Calculated properties

FeNi4 [No. 71] was studied in vdW-DF-cx (remark: doubtful: it includes the strain energy of another functional's geometry), where its E_f equals -0.02 eV atom⁻¹. Within DFT (LDA), Al_Ge (next to 6 Co and 3 Ti) in Ti3Co3Ge2Si [No. 143] (1 in 6) is found to have an electronic density of states near the Fermi level (within about 0.4 eV) of 0.747 states/eV per atom. Within DFT-PBE, Nb2Mo2Se5S [Pm] is found to have an electronic density of states near the Fermi level (within about 0.4 eV) of 0.453 states/eV per atom and an E_mix (ref. NbMoSe3 and NbMoS3, both P21/m) of 24.50 meV/atom. Sr16GaHg15 [No. 225] was studied in TPSS, where its electronic density of states near the Fermi level (within about 0.4 eV) equals 0.672 states/eV per atom. Within DFT-PBEsol, Hf2NbTi2C5 [Imm2] is found to have a cell parameter a of 3.151 angstrom, a length of lattice vector b of 4.466 angstrom, a c of 15.74 angstrom, a calculated density of 9.081 g cm⁻³, a mean nearest-neighbour distance of 2.196 angstrom and a shortest interatomic distance d_min of 2.155 angstrom. HgAl2Se4 [No. 141] was studied in DFT-PBE, where its cell parameter a equals 7.778 angstrom and its c equals 11.00 angstrom. Within DFT-PBE, Si_P (site 2 of 2) in In3P2As [No. 156] (1 in 8) (remark: doubtful) is found to have a total spin magnetic moment of the cell of 0.222 Bohr magnetons and a maximum spin magnetic moment on a single atom of 0.028 Bohr magnetons. A sheet of ZrSnS2Se2 [P2/m] (1 layer) was studied in rVV10, where its electronic density of states near the Fermi level (within about 0.2 eV) equals 0.162 states/eV per atom. An atomically thin sheet of InGaSSe [No. 156] (1 layer) was studied in DFT (LDA), where its electron affinity χ equals 4.84 eV. Bi_Ru in RuIrO4 [No. 113] (1 in 4) was studied in DFT-PBEsol, where its electronic density of states near the Fermi level (within about 0.4 eV) equals 0.545 states/eV per atom. Sb_Sn in ε-Ag3Sn [No. 59] (25% Sb) was studied in DFT-PBEsol, where its cell parameter a equals 4.777 angstrom, its length of lattice vector b equals 5.926 angstrom, its c equals 5.162 angstrom, its mean distance between the dopant and its 12 nearest neighbours equals 2.976 angstrom and its relative change in volume per atom equals 0.597 %. Within hybrid DFT (HSE06), CdZnS2 [No. 160] is found to have a calculated direct band gap of 2.545 eV. Within DFT-PBE, NbW(010) surface [No. 65] (9.0 Å film) (remark: doubtful: it includes the strain energy of another functional's geometry) is found to have a γ_surf of 2.58 J m⁻². Ga_Al (next to 3 Al and 8 Cu) in eta2-AlCu (20% Ga) was studied in DFT (LDA), where its cell parameter a equals 11.86 angstrom, its length of lattice vector b equals 4.015 angstrom, its c equals 6.808 angstrom, its mean distance between the dopant and its 11 nearest neighbours equals 2.641 angstrom and its relative change in volume per atom equals 0.011 %. copper metasilicate [No. 8] was studied in hybrid DFT (HSE06), where its maximum spin magnetic moment on a single atom equals 0.675 Bohr magnetons. An atomically thin sheet of TaSnS4 [No. 10] (1 layer) was studied in optB88-vdW, where its E_f equals -0.77 eV atom⁻¹. Within DFT (r2SCAN), hafnium oxide [No. 137] is found to have an electron band mass of 0.90 m0. AgMg2GaSe4 [No. 31] was studied in DFT-PBEsol, where its hole effective mass (harmonic mean over directions) equals 0.447 m0. Within DFT (r2SCAN), WVO4(100) surface [No. 65] (9.9 Å film) (remark: not the ground state; doubtful) is found to have a workfunction of 4.62 eV. Within DFT-PBE, HfTaC2(110) surface [No. 123] (4.6 Å film) is found to have a γ_surf of 1.77 J m⁻². Within DFT (r2SCAN), Pb3ZrHfSnO9 [No. 6] is found to have an electron band mass of 0.38 m0. Within hybrid DFT (HSE06), the (11-20) surface of Si2GeSn [R3m] (6.2 Å film, hydrogen-capped) is found to have an electron affinity χ of 2.98 eV. Within HSE06@PBE, an atomically thin sheet of MgPb3I8 [No. 10] (1 layer) is found to have an ionization potential (IP) of 6.62 eV. Neutral C_N in Hf2CN [No. 166] (28-atom cell) was studied in DFT-PBEsol, where its average outward displacement of the defect's nearest neighbors equals -0.009 angstrom and its maximum host-atom displacement equals 0.012 angstrom.